Q: What does LAK on r2SCAN geometries give for bulk SnO₂ (P42/mnm) in which F substitutes for 2.08 mol% of the O (dopant density 1.1×10²¹ cm⁻³) (periodically repeated neutral dopants, lattice constants fixed at the undoped r2SCAN values, no SOC) (remark: not checked against measurements)?
A: The dopant scattering potential for electrons (rms matrix element times cell volume, between states 0.65 Å⁻¹ apart and 1.50 eV from the band edge) is 43 eV Å³.